Task: estimate the rev-vdW-DF2 with HSE06 band edges result for interstitial Co in HfSiO4 in I41/amd (with the pure elements as reservoirs) (remark: a lower state may be missing; not checked against measurements).
Answer: formation energy with Fermi level in mid gap 3.79 eV and most stable charge with Fermi level in mid gap 1 e